Calculated properties

r2SCAN gives Cr at the Mo(110)/bcc Ta(110) coincidence interface (most stable site, one solute atom per 0.63 nm², matched at 9:8 surface cells, rotated by 19.5°, Ta strained by 1.1% and 1.1%) (remark: an idealized interface, with no sites tried inside the Ta; an atom of the conductor has entered the other material) a shortest Cr-Mo distance from the solute of 2.51 Å, a shortest Cr-Ta distance from the solute of 2.58 Å, a Bader charge of the Cr solute of -0.26 e, a Hirshfeld magnetic moment of the Cr solute of 0.00 μB and a Voronoi volume of the Cr solute of 15.2 Å³.